PBEsol on HSE06 geometries predicts that a substitutional Mg impurity at the B site adjacent to a N vacancy in hexagonal BN (at the experimental lattice constants, +1 charge state, spin-1/2, near-Cs symmetry) has a total spin population on the B atoms of 0.06 electrons, a total spin population on the Mg atoms of 0.01 electrons and a total spin population on the N atoms of 0.93 electrons.